First-principles data

Formula  Space group  System  Method  Remark  Result
HfO2 (Pca2₁) doped with Ce at 12.5% of the cation sublattice  -  (111) film, +2% biaxial strain, one Hf28Ce4O64 SQS, lowest-barrier unconstrained switching path found, 32 f.u.  r²SCAN  not checked against measurements  ferroelectric switching barrier 34.3 meV per formula unit
gaseous GaMe2(nPr)  -  name: dimethyl(propyl)gallium  binary-encounter-Bethe (BEB) theory on G0W0 levels//ωB97X-D3(BJ)  not checked against measurements  total electron-impact ionization cross section at 10 eV 0.134 Å²; total electron-impact ionization cross section at 12 eV 0.690 Å²; total electron-impact ionization cross section at 15 eV 2.66 Å²; total electron-impact ionization cross section at 20 eV 7.09 Å²; total electron-impact ionization cross section at 30 eV 13.2 Å²; total electron-impact ionization cross section at 50 eV 18.0 Å²
adsorbate-free cubic-phase TaN(100) with structural distortion  -  Si atom (in SiH; bonded to H, and to N and 2 Ta of the surface) of reacted SiH3 (split into SiH (on N and Ta) and 2 × H (on Ta)), surface coverage 0.65 nm⁻²  PBEsol ΔSCF on r2SCAN+rVV10 geometries  its lab check passed, but had no case like this; the thin slab distorts; the surface is metastable, as it has a lower form; the slab is probably too thin, so it may be 0.4 eV off; other products may be lower  Si 2p3/2 binding energy (referenced to the Fermi level, calibrated to one measured line) 99.71 eV
interstitial H atom close to the interface of amorphous Al2O3 with single-layer WSe2  -  site 0.4 Å deep in the WSe2 monolayer from interface 2, bound to 1 O (charge +1) or to 1 Al (charge -1)  TASK  one site in one model; includes a wider rearrangement of the stack; not converged with the cell's size; its depth differs with its charge; the same calculation in HSE06 missed its lab check  (+1/-1) charge transition level above the VBM of monolayer WSe2 1.18 eV
wurtzite zinc monoxide  P63mc, No. 186  Cr atom occupying a Zn lattice site (Cr(Zn)), net magnetization 2 μB (q = +2), 3 μB (q = +1)  HISS  such barriers missed their lab check, and real ones can be far lower  Marcus activation energy for electron capture by the defect in charge state +2 0.04 eV; classical barrier to hole trapping by the defect in charge state +1, from configuration-coordinate curves 0.01 eV; Marcus activation energy for hole capture by the defect in charge state +1 0.00 eV
amorphous Ga-Zn oxide (Ga:Zn = 2:1)  -  Ga atom (bonded to 4 O at 1.84 to 1.92 Å), defect-free, quenched sample 5  r2SCAN with semicore states  such values missed their lab check; a learned potential made the glass  ⁷¹Ga QCC (C_Q) -14.5 MHz
clean h-La2O3(0001) surface  -  ordered monolayer of the alcohol C4H10O (R-OH → RO* + H*, R = butyl, H* on a surface anion), Γ = 4.99 molecules nm⁻², 2/cell  optB88-vdW on rev-vdW-DF2 geometries  this kind of calculation missed its lab check; such changes were mostly too negative; includes a rearrangement of the surface  vacuum level shift ΔE_vac on coating, excluding band bending -0.88 eV
reaction SiCl4* → SiCl3* + Cl* on Si-terminated NbSi2(10-12) precovered with 6.5 CH3 per nm²  -  surface cell area 1.53 nm²  rev-vdW-DF2  this method missed its lab check on clean surfaces' barriers; the surface itself rearranges; the barrier may be too high, as the path starts above the reactants' lowest state; may include a further rebuilding of the surface; the barrier may be too low, as DFT didn't follow the whole path  forward activation barrier from the adsorbed reactant 1.44 eV
Ba-doped polar orthorhombic HfO2 (Pca2₁) with Ba on 6.25% of cation sites and charge-compensating vacancies on 3.12% of O sites  -  Hf30Ba2O62 SQS (one configuration), (111) film strained biaxially by -2%, collective polarization reversal, anions crossing the cation planes, Pbcm-mediated  r²SCAN  the same calculation in r2SCAN+rVV10 missed its lab check; real films switch at far lower fields  E_c (intrinsic, max. path slope, forward) 16.8 MV/cm; intrinsic coercive field from the maximum slope of the switching path, backward 20.0 MV/cm
bare monoclinic ZrO2(001)  -  etch step HCl(g) → Cl (on 2 Zr) + H (on 1 O), with the surface's O-Zr formed (HCl splitting its H-Cl bond, starting over Zr and O), 1.07 nm² cell  r2SCAN+rVV10  the surface is metastable, as it has a lower form  vacuum-aligned HOMO level of the starting slab -7.34 eV; E_LUMO − E_vac of the slab before reaction -3.37 eV; out-of-plane dipole change per cell with the reaction products still adsorbed (relative to the surface before reaction, positive outwards) -0.11 e Å
reactant complex (RC) of the protolysis HfF4(g) + CH3CH2OH(g) → Hf(CH3CH2O)F3(g) + HF(g)  -  singlet state  PBE0-D3(BJ)//ωB97X-D3(BJ)  not checked against measurements  enthalpy change from the free reactants at 298 K -85.6 kJ mol⁻¹
alpha-quartz germanium oxide  -  complex formed by an Y atom occupying a Ge lattice site and a Si atom occupying a Ge lattice site (Y(Ge)–Si(Ge)), charge state -1  r²SCAN  -  atoms-in-molecules (AIM) charge of one oxygen atom 3.4 Å from the defect's center -1.31 e; atoms-in-molecules (AIM) charge of one germanium atom 3.5 Å from the defect's center 2.54 e; average Bader charge of 2 O atoms 3.5 Å from the defect center -1.27 e; atoms-in-molecules (AIM) charge of one germanium atom 3.7 Å from the defect's center 2.51 e; atoms-in-molecules (AIM) charge of one germanium atom 3.8 Å from the defect's center 2.48 e; atoms-in-molecules (AIM) charge of one germanium atom 4.0 Å from the defect's center 2.52 e
In-Ga-Zn oxide (amorphous, 1:2:1 metal atomic ratio)  -  Zn atom (with a share of the trapped electrons; neighbours O at 1.92, 2.07 and 2.34 Å; nearest metal In at 2.53 Å; 4.04 Å from the defect) at interstitial H (charge -1; as a hydroxyl; nearest metals Zn at 2.3 Å, Zn at 2.4 Å, Ga at 2.6 Å, Zn at 2.8 Å and Ga at 3.1 Å)  LAK ΔSCF on r2SCAN geometries  not checked against measurements; a learned potential made the glass; metals trap two of the electrons, and in HSE06 such forms are almost never as stable as charge +1; without the cell's charged background, about 0.2 eV higher per unit of positive charge  ΔBE(Zn 2p) relative to the Zn mean in the defect-free film 0.15 eV
gas-phase reaction BBr2OH + H2O → BBr(OH)2 + HBr  -  -  PBE0-D3(BJ)//ωB97X-D3(BJ)  the same calculation in ωB97M-V missed its lab check on activation energies  activation enthalpy at 298 K relative to the separated reactants on the singlet surface 19.3 kJ mol⁻¹
isolated Co adatom on Cu(111) with 25% W in the top layer  -  -  PBEsol  the adatom is metastable, as it's lower once it enters or rearranges the surface; functionals disagree on its spin; the added element's arrangement is assumed  d(ad–W), shortest, most stable site 2.12 Å; adsorption height at the most stable site, measured from the clean surface's topmost atom 1.68 Å; Bader charge q in the most favorable site -0.04 e; absolute Hirshfeld spin moment of the adatom at its most stable site 0.55 μB
amorphous In-Ga-Zn oxide (In:Ga:Zn = 3:2:1)  -  O atom (bonded to 3 In and 1 Ga; 2.96 Å from the defect) at an O vacancy holding two H (charge +2; as one H on metal and a hydroxyl; the missing O was bonded to 3 In and 1 Ga; nearest metals In at 2.1 Å, In at 2.2 Å, Ga at 2.4 Å, In at 2.4 Å and Ga at 3.7 Å)  r²SCAN  not checked against measurements; a learned potential made the glass; without the cell's charged background, about 0.2 eV higher per unit of positive charge; with the core hole its sign may differ  O 1s binding energy shift in the initial-state approximation, relative to the O mean in the pristine film 0.51 eV; initial-state contribution to the O 1s binding energy shift, referenced to the same atom with no defect present -0.17 eV
In-Ga-Zn oxide (amorphous, 4:1:1 metal atomic ratio)  -  O atom (neighbours Ga at 1.81 Å (which has 4 O), Zn at 1.96 Å (4 O), In at 2.11 Å (6 O)), quench 7, defect-free, rearranged to lower energy, 1 eV broadening, energies calibrated to expt. ZnO peak  LAK with a full core hole on r2SCAN geometries  not checked against measurements; a learned potential made the glass  peak absorption cross section at the oxygen K edge (1st peak out of 2) 0.88 Mb; oxygen K-edge photoabsorption cross section at peak 2 of 2 0.95 Mb
amorphous SiO2 slab bearing 4.1 OH per square nanometer of surface  -  band of the Si-O stretch of OH bonded to Si (mixed with the motion of the slab's own bonds; the lower in wavenumber of 2 such; one mode per cell) at the reacting site before the step O-H* + O-HfI3* → (O)2HfI2* + HI (earlier: HfI4 binds at O-H and loses I as HI), cell area 1.5 nm²  r2SCAN+rVV10  not checked against measurements; one small patch, and a learned potential made the glass  out-of-plane IR intensity per cell 26 km/mol
reaction Rh(CH2CHCHCH2)(Cp)* → Rh(CH2CHCCH2)(Cp)* + H* on Rh(211) precovered with 1.7 (Cp) per nm²  -  surface cell area 1.78 nm²  rev-vdW-DF2  the layer rearranges into a higher form than its reference, and a lower one may exist; the search may have missed a lower arrangement of the layer  d(C–H) at the transition state for the bond being cleaved 1.54 Å; transition-state imaginary-mode wavenumber with immobile slab atoms, sign dropped 622 cm⁻¹; q_Bader(ads) at the TS -0.49 e; ΔE_ZPE‡ for the forward reaction -0.16 eV
In-Ga-Zn oxide (amorphous, 1:1:2 metal atomic ratio)  -  O atom (bonded to 2 In and 2 Zn at 1.95 to 2.45 Å), pristine structure from quench run 7  r2SCAN with semicore states  such values missed their lab check; a learned potential made the glass  ¹⁷O quadrupole coupling constant (C_Q) -2.54 MHz
reaction Zr(CH3)(Cp)* → Zr(Cp)* + CH3* on Al-terminated D023-ZrAl3(110)  -  -  harmonic transition-state theory on RPBE//rev-vdW-DF2  -  base-10 logarithm of the forward reaction rate constant in s⁻¹ at 200 °C 9.5; base-10 logarithm of the forward reaction rate constant in s⁻¹ at 300 °C 10.2; base-10 logarithm of the forward reaction rate constant in s⁻¹ at 400 °C 10.7; log10 of the reverse rate constant in s⁻¹ at 300 °C, per site at unit coverages 6.2
4H-SiC(0001) fully OH-covered, one OH per top Si atom  -  reaction O-H* + TiCl4 → O-TiCl3* + HCl (first ligand exchange), 0.98 nm² supercell  transition-state theory on r2SCAN+rVV10  this method missed its lab check on barriers; a higher saddle may lie on the way; on the hexagonally stacked one of this polytype's two terraces  log10 of the gas-surface reaction rate per available site (s⁻¹) at a reactant partial pressure of 1 Torr and 100 °C -4.7; log10 of the gas-surface reaction rate per available site (s⁻¹) at a reactant partial pressure of 1 Torr and 200 °C -3.8; log10 of the gas-surface reaction rate per available site (s⁻¹) at a reactant partial pressure of 1 Torr and 300 °C -3.2; log10 of the gas-surface reaction rate per available site (s⁻¹) at a reactant partial pressure of 1 Torr and 400 °C -2.7; lg(k/s⁻¹) for passage over the barrier from the adsorbed state at 100 °C 1.5; lg(k/s⁻¹) for passage over the barrier from the adsorbed state at 200 °C 3.4
polar Pca2₁ phase of Hf0.5Zr0.5O2 with 6.25 cat.% La and 6.25 cat.% Ta  -  (001) film, -2% biaxial strain, one Hf14Zr14La2Ta2O64 SQS, lowest-barrier unconstrained switching path found, 32 f.u.  r2SCAN+rVV10  -  saddle-point volume per cation site 33.24 Å^3; computed bandgap (at the transition state) 4.3 eV
uncovered (0001) face of ruthenium  -  band of the antisymmetric C-H stretch of CH3 bonded to three Ru (6 modes per cell) at the reacting site after the step AlMe2* → AlMe* + Me* (earlier: AlMe3 monomer dissociates at its bond to Me), cell area 1.0 nm²  r2SCAN+rVV10  such values missed their lab check in r2SCAN+rVV10; one Me had left the Al atom beforehand, which the equation doesn't show; the product may have lower forms  lower end of the band's harmonic frequency range 2826 cm⁻¹; harmonic frequency ω of the band's highest-frequency mode 2866 cm⁻¹
wurtzite AlN  P63mc  Ca on Al's site next to Ti on Al's site, charge +1, spin 1/2, about C1 symmetry  HSE06  -  total spin population on the Al atoms -0.01 electrons; total spin population on the Ca atoms 0.05 electrons; total spin population on the N atoms 0.96 electrons; total spin population on the Ti atoms 0.00 electrons
In-Ga-Zn oxide (amorphous, 5:1:6 metal atomic ratio)  -  Zn atom (bonded to 4 O; 2.45 Å from the defect) at interstitial H (charge +1; as a hydroxyl; nearest metals Zn at 2.4 Å, Zn at 2.4 Å, In at 2.6 Å, Ga at 2.7 Å and In at 2.9 Å)  r²SCAN  such values missed their lab check; a learned potential made the glass  nuclear quadrupole coupling constant C_Q of ⁶⁷Zn -15.1 MHz; electric field gradient asymmetry parameter 0.69
interstitial Ni in phosphosilicate glass, one P to every eight Si  -  E_F = E_CBM − E_g/2  HSE06 on r2SCAN geometries  not checked against measurements; the glass is a bond-switching model  energetically favoured charge state 1 e
indium aluminum arsenide (InAl3As4)  P-43m, No. 215  interstitial Zn (Zn(i)), alloy with an ordered atomic arrangement  HSE06  a further charge may be stable; a lower state may be missing; this method missed its lab check  most positive stable charge state 2 e; lowest thermodynamically stable charge state 0.00 e
sapphire (aluminium oxide)  -  complex formed by a La atom occupying an Al lattice site and a La atom occupying an Al lattice site (La(Al)–La(Al)), q = +1, S = 1/2, approximately C1 symmetry  DD-PBE0 on HSE06 geometries  -  total spin population on the Al atoms -0.01 electrons; total spin population on the La atoms 0.02 electrons; total spin population on the O atoms 0.99 electrons
hydroxylated bixbyite In2O3(111), with 3.4 bridging OH per nm²  -  reaction O-InCl2* + H2O → O-InCl(OH)* + HCl (co-reactant's ligand exchange; following O-H* + InCl3 → O-InCl2* + HCl; the grafted In is bonded to one O and one OH of the surface), 1.78 nm² cell  transition-state theory on r2SCAN+rVV10  this method missed its lab check on barriers; a higher saddle may lie on the way; the products lie above the transition state; the saddle may be that of another motion  log10 of the rate in s⁻¹ per unoccupied site for gas-phase reactant at 1 Torr crossing the barrier at 300 °C -1.5; log10 of the rate in s⁻¹ per unoccupied site for gas-phase reactant at 1 Torr crossing the barrier at 400 °C -0.7; common logarithm of the rate constant in s⁻¹ for the adsorbed reactant to cross the barrier at 100 °C -8.4; common logarithm of the rate constant in s⁻¹ for the adsorbed reactant to cross the barrier at 200 °C -3.5; common logarithm of the rate constant in s⁻¹ for the adsorbed reactant to cross the barrier at 300 °C -0.3; common logarithm of the rate constant in s⁻¹ for the adsorbed reactant to cross the barrier at 400 °C 1.9
zircon-type hafnium(IV) silicate  -  complex formed by antisite Si on the Hf sublattice and antisite Si on the Hf sublattice (Si(Hf)–Si(Hf)), charge +3, spin 3/2, about C1 symmetry, nucleus: Si with 4 O at 1.60 to 1.71 Å, part of the defect, 7.06 Å from the atom with the most spin  HSE06  the isotropic part lacks core polarization  ²⁹Si HFC A_xx (principal value of smallest magnitude) -0.02 MHz; ²⁹Si principal hyperfine coupling constant (intermediate in magnitude) 0.21 MHz; ²⁹Si principal hyperfine coupling constant of largest magnitude 0.23 MHz
GaSb (space group F-43m) doped with Sn to 1.1×10²¹ cm⁻³ (6.25% substitution of Ga)  -  periodically arranged neutral impurities, cell dimensions from r2SCAN+rVV10 for the undoped crystal, no spin-orbit interaction  LAK on r2SCAN geometries  not checked against measurements  band velocity at the Fermi surface normalized to the undoped band's (corrected for the dopant array's band folding) 1.01; spectral weight of the unfolded band at the Fermi surface 86 %; contribution of tin orbitals to the band on the Fermi surface (FS) 8.7 %; projected weight of the undoped band on the atom to be replaced, at the Fermi surface 2.9 %